Computed values

According to r2SCAN meta-GGA, La6C2O2N (C2/m, no. 12) has a formation energy of -1.51 eV per atom. According to r2SCAN+U, Rb2LiCoO4 (Fddd, no. 70) has a closest Co–O contact distance of 1.73 Å, a closest Li–O contact distance of 1.88 Å and a closest Rb–O contact distance of 2.94 Å.